Calculated properties

| Compound | Symmetry | Method | Result |
|---|---|---|---|
| trigonal SrLaPd$_{2}$P$_{2}$ | P$\bar{3}$m1 | WC | density of states within about 0.2 eV of the Fermi level 0.242 states/eV per atom |
| TiNb5 | Cmmm | HSE03 | computed band gap 0.00 eV |